{"compound": "monoclinic HfO2", "system": "oxygen-site vacancy adjacent to a fluorine-on-oxygen substitution (VO–FO), on the O site with 4 Hf neighbours at a mean 2.20 Å and the O site with 3 Hf neighbours at a mean 2.08 Å, net spin 1 μB at charge +2 and 0 μB at charge +1, in a metastable form at charge +2", "method": "HSE06 hybrid DFT", "remark": "the pair isn't bound at some charges; the host also self-traps holes; such barriers missed their lab check, and real ones can be far lower", "classical capture barrier from the configuration-coordinate curves (hole capture at charge +1) [eV]": 1.60, "Marcus capture barrier (hole capture at charge +1) [eV]": 1.45}